DFT results

r2SCAN and r2SCAN+rVV10 run on Sr4GeTe5 (#79) finished: electronic dielectric constant = 6.74, ε_ionic = 24.8, refractive index n = 2.60, birefringence magnitude = 0.138, electronic zero-frequency reflectivity R(0) = 0.197, high-frequency polarizability α_∞ = 55.7 Å³ per formula unit
r2SCAN+U run on MgCo3MnO8 (#5), temperature: 600 K finished: frequency below which phonons contribute 50% of κ_L in 100 nm grains = 141 cm^-1, frequency below which phonons contribute 90% of κ_L in 100 nm grains = 345 cm^-1